[r²SCAN] Zr2FeGe2 (No. 12): ρλ figure of merit along the worst transport axis = 40.1 ×10⁻¹⁶ Ω m²
[r²SCAN] BiCoSe2 (No. 166): ρλ figure of merit along the worst transport axis = 229 ×10⁻¹⁶ Ω m²
[r2SCAN+rVV10] NaZr2AsTe2 (No. 166): ρλ figure of merit along the worst transport axis = 320 ×10⁻¹⁶ Ω m²
[r²SCAN] Ti2FeNiPt2Al2 (P-4m2): ρλ figure of merit along the worst transport axis = 15.5 ×10⁻¹⁶ Ω m²
[r²SCAN] Ti4Bi2P (I4/mcm): ρλ figure of merit along the worst transport axis = 30.5 ×10⁻¹⁶ Ω m²
[r2SCAN+rVV10] IrCl4F6 (No. 14): ρλ figure of merit along the worst transport axis = 653 ×10⁻¹⁶ Ω m², current spin polarization = -99 %
[r2SCAN+rVV10] K3Ce2PaS6 (No. 12): ρλ figure of merit along the worst transport axis = 135 ×10⁻¹⁶ Ω m², current spin polarization = 83 %
[r²SCAN] CaLa3Cu4 (No. 123): ρλ figure of merit along the worst transport axis = 14.1 ×10⁻¹⁶ Ω m²
[r2SCAN+rVV10] Y8As3TeSe4 (No. 166): ρλ figure of merit along the worst transport axis = 24.7 ×10⁻¹⁶ Ω m²
[r²SCAN] La2NiZn5 (No. 63): ρλ figure of merit along the worst transport axis = 27.1 ×10⁻¹⁶ Ω m²
[r²SCAN] Ca3RhSn3 (No. 12): ρλ figure of merit along the worst transport axis = 88.2 ×10⁻¹⁶ Ω m²
[r²SCAN] CaTi2Sb2O (P4/mmm): ρλ figure of merit along the worst transport axis = 154 ×10⁻¹⁶ Ω m²
[r²SCAN] LaFe2Al3 (No. 191): ρλ figure of merit along the worst transport axis = 17.8 ×10⁻¹⁶ Ω m², current spin polarization = 51 %
[r²SCAN] Sc6C3S2 (No. 12): ρλ figure of merit along the worst transport axis = 41.9 ×10⁻¹⁶ Ω m², current spin polarization = 11 %
[r²SCAN] NiPd14Ag (No. 38): ρλ figure of merit along the worst transport axis = 13.8 ×10⁻¹⁶ Ω m², current spin polarization = 23 %
[r²SCAN] Zr2PdBe2 (No. 127): ρλ figure of merit along the worst transport axis = 34.2 ×10⁻¹⁶ Ω m²
[r2SCAN+rVV10] Y6AuSb2 (No. 189): ρλ figure of merit along the worst transport axis = 75.7 ×10⁻¹⁶ Ω m², current spin polarization = 73 %
[r²SCAN] La4Co2Pd (No. 122): ρλ figure of merit along the worst transport axis = 76.3 ×10⁻¹⁶ Ω m²
[r²SCAN] CoCu3Be4 (No. 123): ρλ figure of merit along the worst transport axis = 15.8 ×10⁻¹⁶ Ω m²
[r²SCAN] La2Pd2Ga3 (C2/m): ρλ figure of merit along the worst transport axis = 21.9 ×10⁻¹⁶ Ω m²
[r²SCAN] MoIrP (Pnma): ρλ figure of merit along the worst transport axis = 99.6 ×10⁻¹⁶ Ω m²
[r²SCAN] VMo7 (No. 166): ρλ figure of merit along the worst transport axis = 8.42 ×10⁻¹⁶ Ω m²
[r²SCAN] Ba3IrC4 (No. 12): ρλ figure of merit along the worst transport axis = 48.4 ×10⁻¹⁶ Ω m²
[r²SCAN] PtZn6Ga12 (No. 148): ρλ figure of merit along the worst transport axis = 16.0 ×10⁻¹⁶ Ω m²
[r²SCAN] CaRu2SiP (No. 107): ρλ figure of merit along the worst transport axis = 15.8 ×10⁻¹⁶ Ω m²
[r2SCAN+rVV10] CaLa2YAs4 (No. 10): ρλ figure of merit along the worst transport axis = 29.8 ×10⁻¹⁶ Ω m²
[r²SCAN] Pd3CuSb (No. 11): ρλ figure of merit along the worst transport axis = 22.5 ×10⁻¹⁶ Ω m²
[r²SCAN] TaMnAl (No. 166): ρλ figure of merit along the worst transport axis = 33.4 ×10⁻¹⁶ Ω m²
[r²SCAN] Zr3NiRu2Ga3 (No. 189): ρλ figure of merit along the worst transport axis = 35.2 ×10⁻¹⁶ Ω m²
[r²SCAN] CaYCu (No. 107): ρλ figure of merit along the worst transport axis = 18.2 ×10⁻¹⁶ Ω m², current spin polarization = 8 %
[r2SCAN+rVV10] TlAg5Te4 (No. 71): ρλ figure of merit along the worst transport axis = 66.3 ×10⁻¹⁶ Ω m²
[r²SCAN] Mg2Pd5ZnB2 (No. 127): ρλ figure of merit along the worst transport axis = 19.6 ×10⁻¹⁶ Ω m²